BaSi2O5 (space group P3121); HSE06; calculated smallest direct gap 5.93 eV
EuHg₇Zn₈Se₈S₈(11-20) surface (space group R3m, #160); r2SCAN; work function φ 4.31 eV
OsSeS (space group Pmn2₁, #31); r2SCAN; formation enthalpy -0.35 eV atom⁻¹
Hf₈Zr₁₃Nb₆N₂₇ (space group Fm-3m, #225); r2SCAN; magnetic moment 0.00 μ_B/atom
ThIr (space group Cmcm, #63); r2SCAN; G 22 GPa; Young's modulus (Y) 64 GPa
CsNi₃Sc₁₂Ge₃Te₁₂ (space group P-62m, #189); r2SCAN; bulk modulus K 33 GPa
Zr₃Pd₃CdAs₂ (space group Imm2, #44), neutral palladium vacancy (VPd), Pd-rich; r2SCAN+rVV10; formation energy E_f 1.46 eV
Ni₂Cu₄₉Ge₆ (space group C2/m, #12); r2SCAN; density ρ 9.09 g/cc; energy above the lowest-energy combination of other phases 17 meV atom⁻¹; cohesive energy per atom 3.92 eV atom⁻¹; density of states at the Fermi energy 0.32 per eV per atom
Y₂Te₃ (space group R-3m, #166); r2SCAN+D4; G 14 GPa; Young's modulus (Y) 36 GPa
SrAl₃(1 3 1) surface (space group Cmcm, #63); r2SCAN; work function φ 3.74 eV
wurtzite-derived Zn₃MoN₄; derived from HSE06, and from the study of doping limits (r2SCAN, against HSE06's band edges); doping-limit window width 2.37 eV
FePt₂Cu (space group P4/mmm, #123); r2SCAN; max. atomic moment 3.50 μB; saturation magnetic polarisation Js 0.00 T; magnitude of the spin polarization at the Fermi level 0.00 %; magnetic energy difference ΔE = E_other − EFM (lowest-energy other order) -142 meV per magnetic atom